Calculations on HfZrTiN3 (P-6m2) with DFT-r2SCAN yield a ΔH_f of -1.82 eV per atom.